Ce₂K₃PbS₆ (C2/m) was studied in r2SCAN+rVV10, where its calculated band-gap energy equals 0.0 eV. AgAuSr₂ (Pmc2₁) was studied in r²SCAN, where its Ag–Au nearest-neighbor distance equals 2.90 Å and its Sr–Au nearest-neighbor distance equals 3.30 Å. Within r2SCAN + spin-orbit coupling, K2PO4 (P21/c) is found to have a SOC-induced valence-band spin splitting of 0.00 meV, a valence-band linear Rashba/Dresselhaus spin-splitting coefficient of 0.00 eV Å, a conduction-band spin splitting of 0.00 meV and a spin-splitting coefficient α for conduction electrons of 0.00 eV Å. Within r²SCAN, AgRhSc₂ (Fm3̄m) is found to have an abs. cross section per particle volume (small sphere in water, 400–700 nm) of 22 μm²/μm³ and an abs. cross section per particle volume (small sphere in water, 700–1350 nm) of 8.8 μm²/μm³.